DFT results

With DFT (r2SCAN), we obtain for an In atom (bonded to 5 O; 3.44 Å from the defect) at interstitial H (charge -1; as a hydroxyl; nearest metals Ga at 2.5 Å, Zn at 2.7 Å, In at 2.8 Å, In at 3.1 Å and In at 3.1 Å) in amorphous InGaZnO4 of low density (4.75 g/cm³) (remark: not checked against measurements; a learned potential made the glass; metals trap two of the electrons, and in HSE06 such forms are almost never as stable as charge +1; includes a lasting rearrangement of the glass; without the cell's charged background, about 0.2 eV higher per unit of positive charge; with the core hole its sign may differ) an initial-state chemical shift of the In 1s binding energy from its mean in the defect-free film of 0.45 eV and an In 1s binding energy shift in the initial-state approximation, relative to the same atom without the defect of 0.43 eV.